Calculated properties

| Formula | Space group | Case | Method | Result |
|---|---|---|---|---|
| TiTaNb2N4 | P4/mmm | at 1.5 GPa | PW91 | electronic density of states near the Fermi level (within about 0.2 eV) 0.448 states/eV per atom |
| TiTa2NbC4 | Cm | +3% biaxial strain in the (010) plane | DFT (PBEsol) | electronic density of states near the Fermi level (within about 0.2 eV) 0.330 states/eV per atom; E_strain 37.81 meV per atom; mean in-plane normal stress in the tension-positive convention 18.28 GPa |
| ordered Zr0.25Ti0.75N | Pm-3m, #221 | - | r2SCAN meta-GGA | electronic density of states near the Fermi level (within about 0.2 eV) 0.407 states/eV per atom |
| In | Pm-3m, #221 | - | DFT (PBE) | electronic density of states near the Fermi level (within about 0.2 eV) 0.567 states/eV per atom; mean Fermi speed 12.90 10⁵ m/s |